Relaxed structures from a DFT study of the aqueous equilibrium [Ce(H2O)8]³⁺ + C3H6NO2⁻ ⇌ [Ce(C3H6NO2)(H2O)6]²⁺ + 2 H2O; ligand, in any protonation state: β-alaninate

They can include metastable forms and fragments. Learned potentials proposed many of the starting structures.

A dissolved species (3 C, 1 Ce, 18 H, 1 N and 8 O atoms, charge +2, doublet), relaxed in B3LYP-D4 in a continuum of water:
31
pbc="F F F"
Ce 1.568 -0.269 1.248
N -2.099 1.676 -1.403
C -2.182 0.552 -2.386
C -2.318 -0.788 -1.678
C -1.168 -1.146 -0.745
O -1.039 -2.347 -0.382
O -0.406 -0.206 -0.35
H -1.931 2.579 -1.865
H -1.316 1.471 -0.756
H -1.266 0.596 -2.989
H -3.044 0.742 -3.037
H -2.423 -1.58 -2.432
H -3.243 -0.812 -1.075
O -0.085 -2.034 2.235
O 1.729 -2.525 -0.061
O 0.462 0.776 3.349
O 1.386 2.299 0.822
O 2.816 0.247 -0.975
O 3.509 -0.502 2.241
H -2.96 1.764 -0.847
H -0.579 -2.29 1.421
H -0.747 -1.674 2.845
H 2.203 -2.443 -0.903
H 0.782 -2.657 -0.301
H 0.799 1.633 3.655
H -0.503 0.873 3.327
H 1.374 2.571 -0.109
H 0.625 2.742 1.229
H 2.234 0.424 -1.731
H 3.437 0.993 -0.952
H 4.386 -0.669 2.604

A dissolved species (3 C, 1 Ce, 18 H, 1 N and 8 O atoms, charge +2, doublet), relaxed in B3LYP-D4 in a continuum of water:
31
pbc="F F F"
Ce 1.721 -0.31 0.943
N -1.859 1.547 -1.909
C -2.646 0.28 -2.004
C -2.921 -0.299 -0.624
C -1.677 -0.67 0.175
O -1.772 -1.556 1.066
O -0.599 -0.041 -0.08
H -1.019 1.348 -1.332
H -2.393 2.297 -1.45
H -2.055 -0.412 -2.618
H -3.582 0.506 -2.53
H -3.557 -1.189 -0.731
H -3.493 0.422 -0.013
O 0.78 -2.755 0.775
O 2.768 -1.43 -1.15
O 0.122 -0.842 2.945
O 1.298 1.928 2.206
O 2.386 1.62 -0.657
O 3.553 -0.703 2.076
H -1.567 1.889 -2.833
H 0.909 -3.176 -0.089
H -0.186 -2.595 0.851
H 3.443 -0.916 -1.623
H 2.148 -1.728 -1.835
H -0.128 -0.051 3.446
H -0.686 -1.109 2.442
H 1.974 2.614 2.087
H 0.457 2.362 1.991
H 2.346 1.429 -1.608
H 1.922 2.464 -0.542
H 4.313 -0.923 2.625

A dissolved species (3 C, 1 Ce, 18 H, 1 N and 8 O atoms, charge +2, doublet), relaxed in B3LYP-D4 in a continuum of water:
31
pbc="F F F"
Ce 1.528 -0.282 1.256
N -1.365 1.332 -2.366
C -2.304 0.169 -2.372
C -2.816 -0.131 -0.97
C -1.741 -0.482 0.051
O -2.08 -1.094 1.098
O -0.547 -0.107 -0.19
H -0.62 1.13 -1.672
H -1.835 2.204 -2.087
H -1.746 -0.682 -2.784
H -3.132 0.411 -3.049
H -3.539 -0.957 -1.025
H -3.368 0.737 -0.569
O 0.259 -2.515 1.711
O 2.48 -2.1 -0.356
O -0.381 0.082 2.991
O 1.439 2.266 1.799
O 2.577 0.933 -0.793
O 3.237 -0.576 2.599
H -0.939 1.488 -3.288
H 0.461 -3.219 1.076
H -0.667 -2.239 1.519
H 3.317 -1.878 -0.794
H 1.887 -2.383 -1.071
H -0.588 1.012 3.17
H -1.154 -0.275 2.495
H 2.23 2.782 1.575
H 0.697 2.757 1.412
H 2.306 1.856 -0.92
H 2.445 0.506 -1.655
H 3.963 -0.745 3.21

A dissolved species (3 C, 1 Ce, 20 H, 1 N and 9 O atoms, charge +2, doublet), relaxed in B3LYP-D4 in a continuum of water:
34
pbc="F F F"
Ce -0.477 0.102 -0.965
N 1.124 -0.936 3.213
C 1.874 0.329 3.313
C 2.681 0.597 2.038
C 1.782 0.606 0.82
O 0.845 1.461 0.745
O 1.907 -0.282 -0.077
H 1.773 -1.72 3.099
H 0.628 -1.113 4.09
H 1.148 1.142 3.47
H 2.564 0.334 4.175
H 3.167 1.581 2.128
H 3.463 -0.165 1.909
O -0.107 2.421 -2.102
O -0.223 -2.408 -1.553
O -1.784 0.127 -3.243
O -2.149 1.835 0.022
O 1.235 -0.142 -2.922
O -0.785 -1.028 1.308
O -2.837 -1.047 -0.713
H -0.804 3.076 -1.938
H -0.005 2.392 -3.066
H -1.051 -2.912 -1.508
H 0.157 -2.611 -2.422
H -2.342 -0.647 -3.418
H -2.368 0.893 -3.365
H -1.738 2.543 0.544
H -2.806 1.434 0.613
H 2.043 -0.606 -2.651
H 0.937 -0.589 -3.73
H -0.053 -1.009 2.025
H -1.07 -1.952 1.244
H -3.2 -1.05 0.187
H -3.531 -0.654 -1.267

A dissolved species (3 C, 1 Ce, 18 H, 1 N and 8 O atoms, charge +2, doublet), relaxed in B3LYP-D4 in a continuum of water:
31
pbc="F F F"
Ce -1.067 0.52 -0.251
N 2.47 -2.149 0.51
C 3.446 -1.048 0.402
C 3.002 0.17 1.216
C 1.629 0.637 0.786
O 1.426 0.941 -0.431
O 0.662 0.643 1.611
H 2.815 -2.962 -0.007
H 2.395 -2.453 1.484
H 4.45 -1.353 0.744
H 3.531 -0.773 -0.66
H 3.72 0.989 1.05
H 2.987 -0.062 2.29
O -0.014 -1.766 -0.47
O -2.375 2.197 1.214
O -0.801 0.225 -2.781
O -0.888 2.902 -1.257
O -2.118 -0.787 1.713
O -3.434 -0.163 -1.01
H -0.883 -0.679 -3.126
H -2.739 -1.489 1.461
H -3.751 0.157 -1.87
H -1.714 3.343 -1.512
H 0.93 -1.908 -0.091
H -2.751 2.991 0.803
H -4.171 -0.025 -0.393
H -0.299 2.993 -2.023
H -3.082 1.83 1.768
H -1.475 -1.215 2.301
H -0.555 -2.485 -0.108
H -1.345 0.777 -3.365

A dissolved species (3 C, 1 Ce, 20 H, 1 N and 9 O atoms, charge +2, doublet), relaxed in B3LYP-D4 in a continuum of water:
34
pbc="F F F"
Ce -1.46 -0.403 -0.357
N 2.767 1.545 0.367
C 2.28 1.999 1.707
C 2.022 0.828 2.638
C 0.863 -0.075 2.225
O -0.046 0.432 1.499
O 0.856 -1.265 2.636
H 2.974 2.348 -0.24
H 3.638 1.003 0.451
H 3.054 2.658 2.12
H 1.372 2.589 1.533
H 2.928 0.218 2.771
H 1.771 1.235 3.632
O 1.101 -0.145 -1.258
O -3.435 -2.014 -1.02
O -3.164 0.525 0.672
O -2.068 0.237 -2.823
O -1.183 -2.349 1.311
O -0.862 2.154 -0.87
O -0.732 -2.566 -1.814
H 2.081 0.946 -0.147
H 1.122 0.212 -2.161
H 1.529 -1.014 -1.326
H -3.144 -2.591 -1.744
H -4.254 -1.597 -1.33
H -3.962 0.88 1.077
H -1.477 0.854 -3.282
H -2.195 -0.502 -3.438
H -0.955 -3.219 0.951
H -0.407 -2.061 1.874
H -0.327 2.455 -0.117
H -0.284 2.267 -1.642
H -0.225 -3.225 -1.314
H -0.178 -2.359 -2.583

A dissolved species (3 C, 1 Ce, 16 H, 1 N and 7 O atoms, charge +2, doublet), relaxed in B3LYP-D4 in a continuum of water:
28
pbc="F F F"
Ce 0.232 -0.139 -1.316
N -0.672 0.629 2.882
C -0.839 -0.797 3.223
C 0.324 -1.645 2.693
C 0.487 -1.46 1.203
O 1.518 -0.887 0.731
O -0.468 -1.782 0.424
H -1.408 1.174 3.339
H 0.209 0.98 3.269
H -0.912 -0.951 4.313
H -1.784 -1.145 2.778
H 1.263 -1.375 3.198
H 0.108 -2.705 2.9
O -1.858 -1.167 -2.356
O -0.889 1.351 0.307
O 2.336 1.331 -1.26
O -0.586 1.794 -2.791
O 1.384 -0.762 -3.511
H -0.797 1.082 1.302
H -0.029 2.061 -3.54
H 2.71 1.508 -0.382
H 0.848 -0.869 -4.313
H -2.078 -0.978 -3.282
H -0.687 2.298 0.257
H 2.161 -0.246 -3.781
H 2.289 2.194 -1.702
H -0.842 2.621 -2.35
H -2.02 -2.116 -2.235

A dissolved species (3 C, 1 Ce, 22 H, 1 N and 10 O atoms, charge +2, doublet), relaxed in B3LYP-D4 in a continuum of water:
37
pbc="F F F"
Ce -0.452 -0.817 0.819
N 1.903 2.765 -0.793
C 1.636 2.673 -2.239
C 1.767 1.236 -2.765
C 0.721 0.322 -2.157
O -0.422 0.251 -2.693
O 1.025 -0.304 -1.091
H 1.879 3.746 -0.507
H 2.856 2.445 -0.597
H 2.326 3.312 -2.819
H 0.616 3.046 -2.424
H 2.773 0.852 -2.534
H 1.641 1.257 -3.857
O -1.231 -2.114 -1.427
O -2.132 0.643 -0.522
O -2.726 -2.042 1.234
O 0.675 -3.148 0.393
O 0.32 1.59 1.035
O -0.375 -2.169 3.09
O -1.884 0.426 2.669
O 1.932 -0.774 1.868
H -2.171 -2.335 -1.515
H -1.072 -1.377 -2.063
H -2.991 0.208 -0.64
H -1.709 0.624 -1.411
H -3.2 -1.609 1.963
H -3.348 -2.035 0.489
H 0.498 -3.813 1.077
H 0.212 -3.463 -0.402
H -0.379 2.23 1.235
H 0.895 2.014 0.3
H -1.172 -2.083 3.637
H 0.355 -1.884 3.663
H -2.317 1.229 2.336
H -1.367 0.722 3.435
H 2.475 -0.045 1.527
H 2.444 -1.578 1.687

A dissolved species (3 C, 1 Ce, 18 H, 1 N and 8 O atoms, charge +2, doublet), relaxed in B3LYP-D4 in a continuum of water:
31
pbc="F F F"
Ce 0.094 1.276 0.469
N 0.668 -2.948 -0.93
C -0.365 -2.696 -1.954
C -1.747 -2.532 -1.327
C -1.847 -1.376 -0.344
O -2.42 -1.547 0.759
O -1.332 -0.257 -0.698
H 1.552 -3.185 -1.385
H 0.415 -3.768 -0.372
H -0.087 -1.782 -2.501
H -0.411 -3.517 -2.69
H -2.477 -2.342 -2.132
H -2.055 -3.458 -0.819
O 1.624 1.421 2.528
O -0.507 3.511 1.597
O 1.283 -0.87 0.591
O 2.206 2.247 -0.628
O -0.803 2.778 -1.418
O -1.605 0.547 2.188
H 2.36 0.791 2.583
H 2.007 2.288 2.739
H -0.464 3.553 2.565
H -0.061 4.314 1.283
H 1.042 -1.697 0.008
H 2.194 -0.979 0.9
H 3.065 1.856 -0.399
H 2.211 2.339 -1.594
H -0.39 3.645 -1.561
H -0.867 2.374 -2.298
H -1.274 0.289 3.062
H -2.01 -0.274 1.779

A dissolved species (3 C, 1 Ce, 18 H, 1 N and 8 O atoms, charge +2, doublet), relaxed in B3LYP-D4 in a continuum of water:
31
pbc="F F F"
Ce 1.107 1.6 0.471
N -0.75 -2.291 -1.798
C -1.447 -2.878 -0.613
C -2.317 -1.842 0.083
C -1.575 -0.619 0.609
O -0.403 -0.398 0.164
O -2.162 0.133 1.432
H -0.209 -1.469 -1.474
H -1.414 -1.975 -2.517
H -0.662 -3.258 0.055
H -2.05 -3.723 -0.967
H -3.1 -1.473 -0.603
H -2.844 -2.323 0.919
O -0.027 1.276 2.809
O 2.491 0.317 -1.314
O 2.522 3.067 1.281
O 0.738 2.856 -1.768
O 2.462 -0.245 1.732
O -1.279 2.636 0.504
H 2.12 -1.145 1.608
H 3.123 3.646 1.763
H 2.118 0.296 -2.209
H -1.817 1.876 0.821
H 1.463 2.845 -2.414
H 0.446 0.638 3.364
H 2.73 -0.601 -1.112
H 3.406 -0.301 1.517
H -0.109 -2.964 -2.239
H -0.059 2.624 -2.272
H -0.861 0.825 2.535
H -1.639 2.87 -0.366

A dissolved species (3 C, 1 Ce, 16 H, 1 N and 7 O atoms, charge +2, doublet), relaxed in B3LYP-D4 in a continuum of water:
28
pbc="F F F"
Ce 0.015 -0.787 -1.137
N -0.725 1.224 2.705
C -0.113 2.491 2.26
C -0.663 2.938 0.899
C -0.445 1.864 -0.141
O 0.74 1.533 -0.463
O -1.431 1.214 -0.613
H -0.391 0.999 3.646
H -1.739 1.338 2.793
H -0.282 3.303 2.987
H 0.974 2.336 2.187
H -1.736 3.164 0.972
H -0.131 3.851 0.59
O -0.261 -1.016 1.314
O 2.505 -0.988 -0.559
O -2.213 -1.42 -2.189
O 1.13 -1.195 -3.396
O 0.223 -3.322 -0.927
H -2.773 -0.722 -2.565
H 0.867 -3.779 -1.492
H 0.681 -1.74 -4.063
H 2.833 -1.873 -0.329
H -0.424 -0.148 1.854
H 2.061 -1.468 -3.416
H 2.821 -0.403 0.148
H 0.324 -3.715 -0.045
H -2.278 -2.171 -2.801
H 0.433 -1.506 1.781

A dissolved species (3 C, 1 Ce, 20 H, 1 N and 9 O atoms, charge +2, doublet), relaxed in B3LYP-D4 in a continuum of water:
34
pbc="F F F"
Ce -0.085 0.249 1.164
N 0.962 0.053 -3.299
C -0.12 -0.905 -3.588
C -0.135 -2.048 -2.569
C -0.261 -1.511 -1.16
O 0.686 -1.664 -0.326
O -1.285 -0.833 -0.843
H 0.973 0.786 -4.012
H 1.87 -0.414 -3.367
H -1.076 -0.36 -3.546
H -0.033 -1.335 -4.601
H 0.781 -2.651 -2.65
H -0.999 -2.699 -2.779
O -2.049 -1.281 1.957
O -2.171 1.667 0.581
O 0.852 1.39 -0.944
O 2.482 0.529 1.4
O -0.785 0.941 3.572
O 0.842 -1.559 2.81
O 0.421 2.799 1.711
H -0.062 3.422 1.145
H 1.353 -1.216 3.56
H -0.783 1.907 3.661
H -2.845 1.189 0.072
H -2.369 -1.749 1.169
H 2.982 -0.295 1.512
H 0.88 0.887 -1.834
H 0.421 2.237 -1.132
H -1.658 0.65 3.879
H -2.645 2.05 1.336
H 2.82 0.924 0.579
H -1.743 -1.976 2.561
H 1.356 3.03 1.596
H 1.421 -2.214 2.388

A dissolved species (3 C, 1 Ce, 22 H, 1 N and 10 O atoms, charge +2, doublet), relaxed in B3LYP-D4 in a continuum of water:
37
pbc="F F F"
Ce 0.042 0.334 -1.179
N -0.723 0.417 3.157
C -0.561 -0.935 3.721
C 0.509 -1.738 2.971
C 0.172 -1.856 1.494
O 0.819 -1.118 0.677
O -0.757 -2.628 1.142
H -1.377 0.951 3.734
H 0.165 0.924 3.204
H -0.286 -0.904 4.79
H -1.531 -1.452 3.649
H 0.56 -2.745 3.412
H 1.489 -1.253 3.088
O -1.7 0.648 0.657
O 2.558 0.679 -0.356
O 0.467 2.587 0.099
O 1.38 1.891 -2.8
O -0.695 -0.011 -3.686
O -1.848 1.951 -1.982
O 1.467 -1.508 -2.389
O -1.51 -1.718 -1.232
H -1.334 0.53 1.607
H -2.441 0.029 0.58
H 3.238 0.429 -1
H 2.545 -0.039 0.303
H -0.113 2.732 0.863
H 1.367 2.547 0.462
H 1.588 2.778 -2.466
H 0.907 2.034 -3.635
H -1.657 0.017 -3.809
H -0.42 -0.873 -4.036
H -2.195 2.518 -1.275
H -1.631 2.553 -2.712
H 2.163 -1.165 -2.971
H 1.928 -2.078 -1.754
H -1.313 -2.34 -1.948
H -1.272 -2.189 -0.38

A dissolved species (3 C, 1 Ce, 18 H, 1 N and 8 O atoms, charge +2, doublet), relaxed in B3LYP-D4 in a continuum of water:
31
pbc="F F F"
Ce 1.09 0.477 -0.59
N -2.851 -0.422 0.838
C -2.395 -1.793 1.217
C -1.449 -1.776 2.407
C -0.087 -1.147 2.138
O 0.383 -1.252 0.956
O 0.517 -0.571 3.075
H -3.276 0.058 1.64
H -2.074 0.222 0.442
H -3.291 -2.381 1.458
H -1.919 -2.232 0.331
H -1.26 -2.823 2.698
H -1.912 -1.286 3.276
O 2.088 2.875 -0.658
O 0.418 -1.535 -2.095
O 0.668 1.484 -2.984
O 2.26 0.938 1.664
O -1.017 1.228 -0.203
O 3.348 0.016 -1.836
H -3.576 -0.478 0.113
H 1.73 3.452 -1.352
H 2.05 3.399 0.158
H 0.03 -1.326 -2.96
H -0.206 -2.148 -1.674
H 1.216 1.122 -3.698
H -0.244 1.433 -3.313
H 1.715 0.429 2.325
H 2.298 1.852 1.984
H -1.454 1.978 -0.631
H 3.872 0.782 -2.12
H 3.326 -0.577 -2.603

A dissolved species (3 C, 1 Ce, 20 H, 1 N and 9 O atoms, charge +2, doublet), relaxed in B3LYP-D4 in a continuum of water:
34
pbc="F F F"
Ce -0.538 -1.147 0.085
N 2.258 1.806 -1.001
C 1.46 3.039 -0.739
C 0.954 3.146 0.701
C -0.061 2.067 1.046
O 0.387 0.881 1.161
O -1.281 2.362 1.149
H 2.922 1.623 -0.238
H 1.673 0.904 -1.164
H 0.628 3.046 -1.458
H 2.106 3.9 -0.954
H 0.499 4.138 0.821
H 1.807 3.069 1.394
O -1.373 -3.08 1.685
O 1.53 -1.868 1.517
O 0.271 -3.439 -0.905
O -2.397 -0.108 1.668
O 0.917 -0.435 -1.547
O -2.624 -2.201 -1.068
O -1.899 0.733 -1.206
H 2.819 1.931 -1.851
H -2.113 -2.797 2.245
H -0.698 -3.4 2.305
H 2.211 -1.183 1.609
H 1.999 -2.653 1.193
H 0.149 -4.23 -0.357
H 1.19 -3.482 -1.214
H -3.313 -0.183 1.361
H -2.16 0.851 1.583
H 1.5 -1.026 -2.044
H -2.963 -1.699 -1.826
H -2.53 -3.113 -1.385
H -1.929 1.49 -0.59
H -1.406 1.057 -1.977

A dissolved species (3 C, 1 Ce, 18 H, 1 N and 8 O atoms, charge +2, doublet), relaxed in B3LYP-D4 in a continuum of water:
31
pbc="F F F"
Ce -1.109 0.476 -0.152
N 2.474 -2.128 0.52
C 3.418 -1.02 0.291
C 3.035 0.222 1.104
C 1.627 0.665 0.774
O 1.358 1.071 -0.399
O 0.697 0.539 1.631
H 2.79 -2.957 0.011
H 2.478 -2.393 1.509
H 4.453 -1.302 0.55
H 3.404 -0.778 -0.783
H 3.734 1.035 0.854
H 3.11 0.015 2.182
O -0.072 -1.817 -0.278
O -2.062 2.08 1.649
O -0.577 0.272 -2.673
O -1.304 2.86 -1.141
O -2.419 -0.96 1.539
O -3.446 0.379 -1.203
H 0.362 0.119 -2.867
H -3.292 -0.644 1.824
H -3.947 -0.45 -1.136
H -1.969 3.452 -0.754
H 0.908 -1.928 0.023
H -1.937 1.786 2.566
H -3.574 0.689 -2.114
H -1.423 2.929 -2.102
H -3.004 2.303 1.579
H -2.539 -1.897 1.32
H -0.118 -2.2 -1.167
H -1.056 -0.419 -3.158

A dissolved species (3 C, 1 Ce, 18 H, 1 N and 8 O atoms, charge +2, doublet), relaxed in B3LYP-D4 in a continuum of water:
31
pbc="F F F"
Ce -1.944 0.127 -1.067
N 4.817 -0.623 1.532
C 3.499 0.081 1.456
C 2.587 -0.613 0.46
C 1.226 0.051 0.308
O 0.955 1.081 0.987
O 0.423 -0.485 -0.514
H 4.709 -1.603 1.83
H 5.447 -0.166 2.204
H 3.078 0.079 2.468
H 3.709 1.118 1.164
H 2.413 -1.661 0.756
H 3.054 -0.644 -0.539
O -1.604 -0.274 -3.188
O -1.828 -2.368 -0.286
O -3.646 2.043 -1.543
O -1.754 0.696 1.508
O -0.712 2.409 -0.793
O -4.362 -0.847 -0.784
H -3.726 2.725 -0.857
H -5.033 -0.205 -0.502
H -1.388 -0.477 -4.105
H -0.913 -2.693 -0.312
H -0.248 2.722 -1.584
H -1.898 -0.049 2.112
H -4.461 -1.601 -0.181
H -0.787 0.885 1.547
H -2.345 -3.018 -0.789
H -4.558 1.788 -1.757
H 5.296 -0.632 0.62
H -0.008 2.153 -0.151

A dissolved species (3 C, 1 Ce, 20 H, 1 N and 9 O atoms, charge +2, doublet), relaxed in B3LYP-D4 in a continuum of water:
34
pbc="F F F"
Ce -0.486 0.094 -0.963
N 1.126 -0.949 3.208
C 1.87 0.32 3.311
C 2.676 0.594 2.036
C 1.776 0.599 0.819
O 0.837 1.452 0.744
O 1.903 -0.289 -0.078
H 1.779 -1.729 3.091
H 0.632 -1.13 4.085
H 1.141 1.129 3.469
H 2.56 0.326 4.173
H 3.157 1.581 2.128
H 3.462 -0.164 1.906
O -0.123 2.411 -2.107
O -0.228 -2.414 -1.556
O -1.779 0.108 -3.241
O -2.142 1.835 0.04
O 1.238 -0.139 -2.912
O -0.786 -1.048 1.305
O -2.86 -1.029 -0.708
H -0.84 3.052 -1.973
H 0.012 2.377 -3.067
H -1.043 -2.937 -1.497
H 0.139 -2.604 -2.433
H -2.511 -0.517 -3.357
H -2.127 0.969 -3.521
H -1.714 2.521 0.576
H -2.804 1.432 0.624
H 2.051 -0.588 -2.634
H 0.952 -0.593 -3.72
H -0.053 -1.025 2.021
H -1.061 -1.975 1.239
H -3.186 -1.069 0.205
H -3.569 -0.599 -1.212

A dissolved species with 12 outer waters (3 C, 1 Ce, 44 H, 1 N and 21 O atoms, charge +2, doublet), relaxed in B3LYP-D4 in a continuum of water:
70
pbc="F F F"
Ce 1.159 0.325 -0.361
N 3.074 -0.625 3.752
C 3.83 0.639 3.778
C 4.518 0.892 2.434
C 3.516 0.879 1.299
O 2.529 1.676 1.335
O 3.62 0.031 0.36
H 3.712 -1.411 3.599
H 2.644 -0.79 4.665
H 3.121 1.454 3.99
H 4.593 0.653 4.576
H 5.005 1.88 2.463
H 5.292 0.134 2.245
O 2.087 2.482 -1.586
O 1.354 -2.251 -0.683
O -0.336 0.386 -2.476
O -0.12 2.501 0.16
O 2.611 -0.202 -2.484
O 0.999 -0.767 1.998
O -1.364 -0.351 0.233
H 1.607 3.163 -1.088
H 1.711 2.528 -2.495
H 0.499 -2.684 -0.494
H 1.533 -2.474 -1.622
H -0.718 -0.497 -2.697
H -1.089 0.982 -2.223
H -0.43 2.711 1.068
H -0.909 2.53 -0.434
H 3.516 -0.396 -2.194
H 2.306 -1.009 -2.958
H 1.788 -0.715 2.639
H 0.695 -1.707 2.029
H -1.471 -0.106 1.18
H -2.164 0.016 -0.203
O -1.356 -2.993 -0.298
H -2.198 -3.49 -0.156
H -1.516 -2.053 -0.031
O -4.075 0.442 2.274
H -3.149 0.284 2.557
H -4.577 -0.312 2.619
O 0.687 2.385 -4.005
H 0.35 1.524 -3.657
H 1.143 2.179 -4.835
O -2.094 2.276 -1.689
H -2.945 1.882 -1.407
H -2.221 2.853 -2.476
O 0.043 -3.361 2.133
H -0.573 -3.438 2.877
H -0.523 -3.369 1.33
O -3.905 0.617 -0.46
H -4.496 -0.023 -0.882
H -4.08 0.551 0.512
O -3.63 -4.471 0.071
H -4.28 -4.355 -0.641
H -4.117 -4.254 0.882
O -1.171 -2.187 -2.949
H -1.307 -2.575 -2.049
H -1.953 -2.422 -3.47
O -1.726 3.807 -3.935
H -2.245 3.637 -4.736
H -0.866 3.35 -4.085
O -0.896 3.09 2.764
H -1.663 3.674 2.874
H -0.194 3.487 3.304
O 1.483 -2.497 -3.456
H 0.496 -2.493 -3.465
H 1.771 -3.243 -4.003
O -1.324 0.347 2.948
H -0.433 -0.043 2.771
H -1.174 1.318 2.958

A dissolved species with 12 outer waters (3 C, 1 Ce, 44 H, 1 N and 21 O atoms, charge +2, doublet), relaxed in B3LYP-D4 in a continuum of water:
70
pbc="F F F"
Ce 0.408 0.641 -0.294
N 2.849 -0.728 3.444
C 3.532 0.569 3.587
C 4.068 1.06 2.238
C 2.966 1.113 1.204
O 1.985 1.903 1.368
O 2.976 0.327 0.212
H 3.505 -1.435 3.1
H 2.539 -1.058 4.361
H 2.805 1.292 3.985
H 4.372 0.521 4.302
H 4.484 2.071 2.368
H 4.868 0.397 1.878
O 1.037 2.896 -1.434
O 0.651 -1.875 -0.968
O -1.448 1.343 -1.9
O -1.012 2.353 1.059
O 1.804 0.336 -2.485
O 0.563 -0.629 2.008
O -1.845 -0.678 0.234
H 0.475 3.63 -1.088
H 0.8 2.825 -2.382
H 0.293 -2.458 -0.256
H 1.612 -2.077 -1.063
H -2.053 0.612 -2.171
H -1.109 1.768 -2.72
H -0.55 2.601 1.9
H -1.86 1.954 1.358
H 2.439 -0.393 -2.37
H 1.339 0.15 -3.333
H 1.449 -0.692 2.511
H 0.256 -1.551 1.874
H -2.405 -0.19 0.88
H -2.383 -0.795 -0.583
O 3.352 -1.838 -1.318
H 4.067 -2.489 -1.258
H 3.511 -1.17 -0.615
O -0.682 4.713 -0.28
H -1.001 3.928 0.225
H -1.414 4.955 -0.868
O 0.392 2.812 3.374
H -0.006 2.017 3.787
H 1.144 2.471 2.839
O -0.089 2.441 -4.022
H 0.057 1.582 -4.478
H -0.464 3.043 -4.682
O -0.996 0.431 3.958
H -0.435 -0.03 3.28
H -0.996 -0.141 4.739
O -5.403 -1.205 -3.438
H -6.12 -1.363 -2.802
H -5.682 -0.412 -3.924
O 0.352 -0.175 -4.781
H 0.863 -0.516 -5.53
H -0.089 -0.959 -4.366
O -0.662 -2.962 1.133
H -1.357 -2.315 0.876
H -1.103 -3.814 1.355
O -0.749 -2.182 -3.303
H -0.209 -2.155 -2.472
H -0.727 -3.102 -3.607
O -2.929 -0.894 -2.261
H -3.814 -1.013 -2.677
H -2.289 -1.471 -2.739
O -1.801 -5.394 1.766
H -2.365 -5.753 1.062
H -2.378 -5.364 2.546
O -3.015 0.848 2.183
H -3.919 1 2.494
H -2.456 0.668 2.979

A dissolved species with 12 outer waters (3 C, 1 Ce, 42 H, 1 N and 20 O atoms, charge +2, doublet), relaxed in B3LYP-D4 in a continuum of water:
67
pbc="F F F"
Ce 0.134 0.65 -0.205
N 3.845 -1.425 1.39
C 4.747 -0.723 0.46
C 4.444 0.778 0.424
C 2.992 1.025 0.077
O 2.536 0.601 -1.029
O 2.215 1.574 0.92
H 4.102 -2.414 1.439
H 3.964 -1.059 2.339
H 5.809 -0.862 0.727
H 4.602 -1.154 -0.542
H 5.078 1.251 -0.343
H 4.67 1.242 1.395
O 1.233 -1.44 0.67
O -0.677 1.643 2.015
O -0.004 -0.39 -2.545
O 0.385 3.036 -1.19
O -1.916 -0.816 0.583
O -1.993 1.605 -1.323
H 0.351 -1.314 -2.429
H -2.637 -0.17 0.653
H -2.482 0.946 -1.861
H -0.391 3.078 -1.774
H 2.21 -1.437 0.964
H -0.643 2.622 1.858
H -2.628 2.077 -0.733
H 1.175 3.194 -1.779
H -1.616 1.461 2.255
H -1.81 -1.191 1.501
H 0.807 -2.233 1.086
H -0.948 -0.478 -2.824
O -3.349 1.372 2.689
H -3.795 0.511 2.651
H -3.565 1.732 3.564
O -1.506 -1.838 3.034
H -2.248 -1.875 3.656
H -0.826 -1.24 3.44
O 2.446 3.263 -2.881
H 2.206 2.479 -3.438
H 2.388 4.027 -3.474
O 1.111 -2.734 -1.84
H 1.299 -2.304 -0.976
H 0.424 -3.401 -1.614
O -0.921 -4.389 -0.876
H -1.13 -5.299 -1.136
H -1.737 -3.858 -1.046
O -0.85 4.201 1.092
H -1.776 3.993 0.842
H -0.33 3.968 0.294
O 0.446 -0.125 3.816
H 0.44 0.216 4.723
H 0.166 0.633 3.253
O -2.958 -2.598 -1.195
H -2.63 -1.998 -0.478
H -3.842 -2.883 -0.916
O -3.391 3.073 0.505
H -4.243 3.5 0.332
H -3.527 2.502 1.296
O 0.047 -3.674 1.651
H -0.645 -3.211 2.168
H -0.384 -3.99 0.826
O -2.717 -0.512 -2.945
H -3.189 -0.569 -3.789
H -2.945 -1.326 -2.435
O 1.694 1.007 -4.232
H 1.048 0.513 -3.672
H 1.238 1.157 -5.074

A dissolved species with 12 outer waters (3 C, 1 Ce, 42 H, 1 N and 20 O atoms, charge +2, doublet), relaxed in B3LYP-D4 in a continuum of water:
67
pbc="F F F"
Ce -0.323 0.69 0.393
N 3.502 -1.183 2.061
C 4.344 -0.032 1.693
C 3.697 1.287 2.128
C 2.31 1.422 1.545
O 2.155 1.489 0.289
O 1.288 1.39 2.301
H 3.987 -2.053 1.83
H 3.357 -1.204 3.074
H 5.351 -0.093 2.141
H 4.471 -0.04 0.599
H 4.317 2.122 1.766
H 3.639 1.344 3.224
O 1.224 -1.346 0.638
O -1.632 2.633 1.496
O -0.47 -0.484 -1.849
O -0.2 2.745 -1.067
O -1.361 -0.526 2.387
O -2.837 0.376 -0.212
H 0.337 -0.937 -2.148
H -1.69 -1.451 2.189
H -3.11 0.882 -1.025
H -1.032 3.264 -1.132
H 2.06 -1.285 1.226
H -2.113 3.133 0.803
H -3.37 0.737 0.515
H 0.21 2.704 -1.963
H -2.326 2.255 2.089
H -0.693 -0.606 3.114
H 0.827 -2.232 0.813
H -0.81 0.012 -2.634
O 2.909 0.825 -2.273
H 2.632 -0.117 -2.27
H 2.792 1.097 -1.335
O -2.695 3.846 -0.803
H -2.977 4.74 -1.044
H -3.123 3.229 -1.442
O 0.15 -3.879 0.804
H 0.669 -4.587 1.213
H 0.174 -4.047 -0.174
O 2.084 -1.868 -1.879
H 2.939 -2.321 -1.925
H 1.909 -1.702 -0.915
O 0.234 -3.987 -1.911
H 0.624 -4.778 -2.314
H 0.905 -3.278 -2.032
O -3.314 1.227 3.147
H -4.176 0.966 2.79
H -2.704 0.479 2.937
O -2.25 -2.97 1.785
H -1.424 -3.395 1.456
H -2.779 -2.798 0.97
O 1.045 2.353 -3.472
H 1.777 1.78 -3.109
H 1.471 3.068 -3.967
O -3.434 1.785 -2.429
H -4.268 1.62 -2.894
H -2.709 1.574 -3.069
O -1.284 1.066 -3.939
H -0.444 1.59 -3.935
H -1.365 0.681 -4.824
O 0.648 -0.397 4.245
H 1.245 -1.16 4.228
H 1.058 0.263 3.637
O -3.556 -2.275 -0.544
H -3.351 -1.314 -0.472
H -4.523 -2.33 -0.525
